Computed values

Q: What does ωB97M-V/SMD//B3LYP-D4 give for the aqueous Si(OH)<sub>3</sub>-F + H2O reaction (Si-F cleavage) (6 additional explicit water molecules, pure water, associative mechanism) (remark: this method missed its lab check)?
A: The electronic energy of the exit-channel complex relative to the separated-reactant asymptote is -28.6 kJ/mol.

Task: estimate the r2SCAN molecular dynamics result for the recoil ejection of SiCl2 from the surface of reconstructed a-SiO<sub>2</sub> surface with OH, further modified with 4.1 HCl per nm² (simulated at 0 K in a 1.45 nm² cell, one trajectory: SiCl<sub>2</sub> (2 Si-O bonds to the surface, Si 2.29 Å below the highest atom) kicked as a whole along the outward normal with 24.4 eV, the departing fragment being the kicked atoms plus any ligands held on them, less any that have broken away) (remark: a learned potential made the glass).
Answer: elevation gain of the departing fragment at 76.45 fs 3.53 Å, elevation gain of the departing fragment at 91.45 fs 4.01 Å and elevation gain of the departing fragment at 107.95 fs 4.50 Å